Compound & Symmetry & System & Functional & Result \\
\hline
GaAlNBi & Pmn21 & +3.6% biaxial strain in the (010) plane, other dimensions held & r²SCAN+D3(BJ) & mean distance to the nearest neighbour 2.137 Å; shortest distance from N to its first shell of neighbours 1.878 Å; longest distance from N to its first shell of neighbours 2.027 Å \\
monoclinic V5S8 (pentavanadium octasulfide) & C2/m & +1.5% biaxial strain parallel to (100), zero out-of-plane strain & MACE-MPA-0 (machine-learned potential) & energy relative to the unstrained cell 3.454 meV/atom; mean in-plane stress, positive in tension 2.152 GPa \\